First-principles data

Compound	Space group	Functional	ΔEf [eV per atom]
CuCdHgGaSe₄	I-4	DFT-r2SCAN	-0.5